calcite-type VBO3 [R-3c] (element: V) was studied in PBEsol+U+V, where its mean Hubbard parameter U from linear-response calculations equals 6.07 eV, its mean linear-response V (metal–ligand) equals 1.03 eV and its d-state share of the valence band edge calculated with PBEsol+U+V equals 28 %.
Dy$_{2}$MnSbO$_{7}$ [Imma, orthorhombic] (element: Mn) was studied in PBEsol+U+V, where its mean Hubbard parameter U from linear-response calculations equals 7.34 eV, its mean linear-response V (metal–ligand) equals 1.06 eV and its d-state share of the valence band edge calculated with PBEsol+U+V equals 19 %.
Ba$_{2}$Ti$_{6}$O$_{13}$ [C2/m, monoclinic] (element: Ti) was studied in PBEsol+U+V, where its mean Hubbard parameter U from linear-response calculations equals 5.93 eV, its mean linear-response V (metal–ligand) equals 1.24 eV and its d-state share of the valence band edge calculated with PBEsol+U+V equals 72 %.
PbMg$_{7}$Ni$_{16}$O$_{32}$ [C2, monoclinic] (element: Ni) was studied in PBEsol+U+V, where its mean Hubbard parameter U from linear-response calculations equals 9.35 eV, its mean linear-response V (metal–ligand) equals 1.14 eV and its d-state share of the valence band edge calculated with PBEsol+U+V equals 14 %.
Ti2VO5 [C2/c] (element: V) was studied in PBEsol+U+V, where its mean Hubbard parameter U from linear-response calculations equals 6.88 eV, its mean linear-response V (metal–ligand) equals 1.23 eV and its d-state share of the valence band edge calculated with PBEsol+U+V equals 74 %.
Within PBEsol+U+V, Li$_{2}$FeAlO$_{4}$ [C222$_{1}$, orthorhombic] (element: Fe) is found to have a mean Hubbard parameter U from linear-response calculations of 5.66 eV, a mean linear-response V (metal–ligand) of 1.30 eV and a d-state share of the valence band edge calculated with PBEsol+U+V of 12 %.
Within PBEsol+U+V, α-V2O5 [Pmmn] (element: V) is found to have a mean Hubbard parameter U from linear-response calculations of 6.84 eV, a mean linear-response V (metal–ligand) of 1.47 eV and a d-state share of the valence band edge calculated with PBEsol+U+V of 2 %.
Within PBEsol+U+V, wolframite-type manganese molybdate (element: Mn) is found to have a mean Hubbard parameter U from linear-response calculations of 7.50 eV, a mean linear-response V (metal–ligand) of 1.17 eV and a d-state share of the valence band edge calculated with PBEsol+U+V of 23 %.